Crystal, Symmetry, System, Theory, Remark, Result
rhombohedral As3Se2, "R-3m, rhombohedral", "neutral point defect V_{Se}, 35-atom host supercell", DFT-LDA, -, average DOS within approximately ±0.4 eV of the Fermi level 0.357 states/eV per atom
hexagonal ScIrGa(10-10) slab, "P-62m, hexagonal", 18.2-Å-thick slab, vdW-DF-C09, -, average DOS within approximately ±0.2 eV of the Fermi level 0.616 states/eV per atom
monoclinic Cs4RhO4(010) slab, "C2/m, monoclinic", 13.2-Å-thick slab, DFT-LDA, doubtful, work function φ 3.35 eV
Sc2Ni6Si, P-3m1, "(0001) surface, 5.3 Å film", r2SCAN meta-GGA, -, avg. NN distance rNN 2.336 angstrom; slab thickness d between the centres of the outermost atoms 3.340 angstrom; shortest interatomic distance 2.235 angstrom
rhombohedral GeSe, "R-3m, rhombohedral", "two-dimensional structure, number of layers: 3", r2SCAN+rVV10, -, cleaving energy 0.55 J/m2
orthorhombic AgCd2GaS4, "Pmn2_1, orthorhombic", "point defect Ti_{Ga}, 1 in every 4 substituted", DFT (PBEsol), -, cell spin magnetic moment 0.926 μ_B; maximum local spin moment 0.665 μ_B
V6CrOs5, Immm, -, r2SCAN meta-GGA, -, ρ_calc 13.61 g/cm^3; avg. NN distance rNN 2.550 angstrom; a-axis length 4.215 angstrom; cell parameter along the b axis 5.980 angstrom; cell length c 12.67 angstrom; mean bond length at the Os site for 8-fold coordination 2.596 angstrom
Ta3C2, R-3m, "(11-20) surface, 6.2 Å film", PET-OMat-S (machine-learned potential), -, γ_surf 3.21 J/m2
CrIr4, -, "(110) film, about 8 Å thick ({210} on the underlying cubic axes), with Ni for the outermost Ir", DFT-LDA, -, average DOS within approximately ±0.2 eV of the Fermi level 1.414 states/eV per atom; spin polarization around the Fermi energy 0.81 %; maximum local spin moment 0.114 μ_B
AgGaSO, I212121, -, revTPSS, doubtful: it includes the strain energy of another functional's geometry, E_f -0.76 eV per atom
tetragonal AgAl, "P4/mmm, tetragonal", -, OFR2, -, average DOS within approximately ±0.2 eV of the Fermi level 0.343 states/eV per atom
Rh3Cu, I4/mmm, "neutral Rh vacancy (site 1 of 2), 32-atom cell, Cu-rich", MACE-MPA-0 (machine-learned potential), -, ΔEf 2.00 eV
rhombohedral Al6C3N2, "R-3m, rhombohedral", "point defect Rh_{Al} (next to 1 N), 1 in every 24 substituted", r2SCAN meta-GGA, -, a-axis length 3.265 angstrom; cell length c 40.17 angstrom; mean separation between the doped site and its nearest neighbour (NN) 2.041 angstrom; volume change per atom 0.310 %
4H-GeC, -, "neutral point defect Ge_{C} (site 1 of 2), 32-atom host supercell", PBEsol+D3(BJ), -, computed maximum bandgap in the neighbourhood of the Fermi energy 0.951 eV; computed gap between the highest occupied and lowest unoccupied levels 0.951 eV
YNiGe2, Cmcm, -, r2SCAN+rVV10, doubtful: it includes the strain energy of another functional's geometry, E_f -0.78 eV per atom
tetragonal USiS, "P4/nmm, tetragonal", "neutral point defect V_{Si}, 24-atom host supercell", PBEsol+D4, -, average DOS within approximately ±0.4 eV of the Fermi level 1.734 states/eV per atom; spin polarization around the Fermi energy 51.03 %; cell spin magnetic moment 13.64 μ_B; maximum local spin moment 1.440 μ_B
BaFe2Se4, I4/m, "(100) surface, 11.5 Å film", r2SCAN meta-GGA, doubtful, γ_surf -0.63 J/m2
Ta3MnRu2, -, "(110)-oriented film, approximately 9 Å thick", DFT (PBEsol), -, work function φ 4.68 eV
Ca2BiAs, P4/mmm, "(110) surface, 5.0 Å film", HSEsol, -, computed electronic band gap 0.00 eV
orthorhombic MgCd2SnO4, "Amm2, orthorhombic", "neutral point defect Mg_{i}, 32-atom host supercell", r2SCAN+rVV10, -, computed gap between the highest occupied and lowest unoccupied levels 0.000 eV
Pb4S2SeTe, C2, "neutral Pb interstitial, 32-atom cell", DFT (PBEsol), -, computed gap between the highest occupied and lowest unoccupied levels 0.000 eV
tetragonal MnPt2Al(110) slab, "P4/mmm, tetragonal", 4.0-Å-thick slab, DFT (PBEsol), not the ground state, γ_surf 1.90 J/m2
tetragonal Mg2AgInTe4, "I-42m, tetragonal", "point defect Pb_{In}, 1 in every 5 substituted", DFT (PBEsol), "doubtful: the moment doesn't fit the electron count, so bands are partly filled on this k-mesh", cell spin magnetic moment 0.843 μ_B; maximum local spin moment 0.090 μ_B
D019 Ti3In, P63/mmc, "Mn substituting for Ti, 1 in 18", r2SCAN+rVV10, "doubtful: the cells may be in different spin or electronic states, so their differences needn't come from the stated change", substitution energy -0.06 eV